Calculated properties

* N₂H₄ adsorbed on the clean Ir(111) surface, molecularly adsorbed at 0.98 per nm²: RPBE minimum N-Ir distance between adsorbate N and surface Ir 2.19 Å